DFT results

| formula | symmetry | functional | remark | result | experiment |
|---|---|---|---|---|---|
| LiPb2PaS5 | Cmc21 | r²SCAN+rVV10 | - | energy above hull 23 meV/atom; cohesive energy 4.58 eV/atom; density 6.17 g/cm³; formation energy with spin-orbit coupling -1.189 eV/atom | - |
| ScCrRh4Ga2 | P4/mmm | DFT (r2SCAN) | - | field gradient Vzz (Sc) -0.04 ×10²¹ V/m²; field gradient's asymmetry (Sc) 0.16; quadrupole coupling size (Sc) 0.222 MHz; highest NQR line (Sc) 0.047 MHz; field gradient Vzz (Cr) 1.04 ×10²¹ V/m²; field gradient's asymmetry (Cr) 0.34 | - |
| silicon(IV) selenide | P21/c | hybrid DFT (HSE06) | - | theoretical band gap 3.25 eV | SiSe2 (phase not stated): band gap 2.4 eV |
| InTc3O12 | R3c | DFT (r2SCAN) | - | formation energy -1.50 eV/atom | - |
| Ti3ZnO | Cmcm | DFT (r2SCAN) | - | elastic constant (C11) 287 GPa; elastic constant (C12) 112 GPa; elastic constant (C13) 105 GPa; elastic constant (C22) 259 GPa; elastic constant (C23) 89.4 GPa; elastic constant (C33) 277 GPa | - |
| K2CdO2 | Pbcn | DFT (r2SCAN) | - | electrons per atom (filled shells, K 3p) 6.0; band centre from the valence band top (filled shells, K 3p) -12.89 eV; electrons per atom (filled shells, Cd 4d) 10; band centre from the valence band top (filled shells, Cd 4d) -6.66 eV; electrons per atom (filled shells, O 2p) 5.3; band centre from the valence band top (filled shells, O 2p) -1.02 eV | - |
| Y3Ga2Sn2 | Immm | DFT (r2SCAN) | - | plasma frequency 3.24 eV; rms Fermi velocity 4.19 ×10⁵ m/s; resistivity times mean free path 20.5 ×10⁻¹⁶ Ω m²; lowest plasma frequency 2.62 eV; highest plasma frequency 3.96 eV; resistivity times mean free path along best axis 13.9 ×10⁻¹⁶ Ω m² | - |
| Ta6Fe7 | R-3m | DFT (r2SCAN) | - | mean Bader charge (Ta) 0.57 e; mean Bader charge (Fe) -0.49 e | - |
| C7H5NSSe | P21/c | r²SCAN+rVV10 | - | electron density of states mass 5.1 m_e; effective density of conduction states at 300 K 2.9e+20 per cm³; distance to the next conduction band 0.00 eV; hole mass 9.1 m_e; hole density of states mass 11 m_e; effective density of valence states at 300 K 9.1e+20 per cm³ | - |
| AgCu2GaSe4 | Pmn21 | DFT (r2SCAN) | - | theoretical band gap 0.00 eV | - |
| Sr2Ca | I4/mmm | DFT (r2SCAN) | - | states at the Fermi level 0.83 per eV per atom | - |
| Cs3Mn4P12O36 | Cm | r²SCAN+U shifted to the HSE06 gap | - | theoretical onset above band gap 0.01 eV; onset of direct absorption at 10 per μm 2.25 eV; direct absorption at 589 nm 0.00 per μm; efficiency of an ideal solar cell 0.5 μm thick by direct absorption 4.9 % | - |
| Rb2Tl2HgBr6 | C2/m | r²SCAN+rVV10 | - | field gradient Vzz (Rb) -2.24 ×10²¹ V/m²; field gradient's asymmetry (Rb) 0.99; quadrupole coupling size (Rb) 7.22 MHz; highest NQR line (Rb) 4.16 MHz; field gradient Vzz (Tl) 3.80 ×10²¹ V/m²; field gradient's asymmetry (Tl) 0.28 | - |
| C2H14F4N2O2V | P-1 | hybrid DFT (HSE06) | - | theoretical least direct gap 4.44 eV | - |
| BaAg2TiF8 | P2/m | r²SCAN shifted to the HSE06 gap | - | onset of direct absorption at 1 per μm 3.83 eV; theoretical onset above band gap 0.09 eV; onset of direct absorption at 10 per μm 3.94 eV; direct absorption at 589 nm 0.00 per μm; efficiency of an ideal solar cell 0.5 μm thick by direct absorption 0.2 % | - |
| ScHf3Al8 | R3m | DFT (r2SCAN) | metallic, and in good metals electrons carry most of the heat | bulk over shear modulus 1.18; longitudinal sound speed 6.32 km/s; transverse sound speed 3.98 km/s; mean sound speed 4.38 km/s; Debye temperature 505 K; minimum lattice thermal conductivity 1.2 W/(m K) | - |
| Cs3Rb2TlBr6 | C2/m | r²SCAN + spin-orbit coupling | - | valence spin splitting 0.00 meV; valence spin splitting coefficient α 0.00 eV Å; conduction spin splitting 0.00 meV; conduction spin splitting coefficient α 0.00 eV Å | - |
| VCuGe2 | P4/nmm | DFT (r2SCAN) | - | formation energy -0.10 eV/atom | - |
| Na2NiTeO6 | P-31c | r²SCAN+U | - | formation energy -1.42 eV/atom | - |
| Rh5AuAl4 | P4/mmm | DFT (r2SCAN) | - | elastic constant (C11) 330 GPa; elastic constant (C12) 142 GPa; elastic constant (C13) 151 GPa; elastic constant (C33) 310 GPa; elastic constant (C44) 110 GPa; elastic constant (C66) 106 GPa | - |
| Li3Mg5PbSb3 | R3m | r²SCAN+rVV10 | - | electrons per atom (filled shells, Sb 5p) 5.0; band centre from the valence band top (filled shells, Sb 5p) -2.77 eV | - |
| RbBaVF6 | P3m1 | r²SCAN+U | - | electron mass (along c) 25 m_e | - |
| Y2PtAgAl4 | Amm2 | DFT (r2SCAN) | - | electrons per atom (filled shells, Y 4d) 2.2; band centre from the Fermi level (filled shells, Y 4d) -2.40 eV; electrons per atom (filled shells, Pt 5d) 9.0; band centre from the Fermi level (filled shells, Pt 5d) -4.07 eV; electrons per atom (filled shells, Ag 4d) 9.6; band centre from the Fermi level (filled shells, Ag 4d) -6.07 eV | - |
| BaSc2Sb2O | P4/mmm | r²SCAN+rVV10 | - | mean Bader basin volume (Ba) 28.4 Å³; mean Bader basin volume (Sc) 11.0 Å³; mean Bader basin volume (Sb) 41.5 Å³; mean Bader basin volume (O) 15.3 Å³ | - |
| CH3O7PrS | P43 | r²SCAN+rVV10 | - | bulk modulus 46 GPa | - |
| C6H4ClNO3 | P21/c | r²SCAN+rVV10 | - | nearest neighbours (H–O) 1.00 Å; nearest neighbours (H–N) 1.03 Å; nearest neighbours (C–H) 1.08 Å; nearest neighbours (C–O) 1.22 Å; nearest neighbours (C–C) 1.36 Å; nearest neighbours (C–Cl) 1.72 Å | - |
| Rb2CoCrS4 | Fddd | r²SCAN+rVV10 | - | theoretical band gap 0.23 eV | - |
| YSc2Ga2 | P4/mbm | DFT (r2SCAN) | - | unscreened plasma energy of free electrons 2.80 eV; least unscreened plasma energy over polarisations 1.94 eV; lowest plasmon 13.73 eV; plasmonic quality −ε1/ε2 at 633 nm 0.26; sunlight absorbed by an opaque piece 43 %; daylight through a 10 nm film 33 % | - |
| Zr2RhIr3Si4 | P-4m2 | DFT (r2SCAN) | - | wavelength (dip in reflectance) 610 nm; reflectance (dip in reflectance) 46 % | - |
| nickel titanium trioxide | P1 | r²SCAN+U | - | elastic constant (C44) 89.3 GPa; elastic constant (C55) 90.7 GPa; elastic constant (C66) 94.0 GPa; elastic constant (C14) 12.8 GPa; elastic constant (C15) 0.7 GPa; elastic constant (C16) 1.5 GPa | - |
| C10H8N6Se2Zn | Cmce | r²SCAN+rVV10 | - | electron effective mass 2.00 m_e | - |
| Ba3Nb2S7 | I4/mmm | r²SCAN+rVV10 | - | states at the Fermi level 0.23 per eV per atom | - |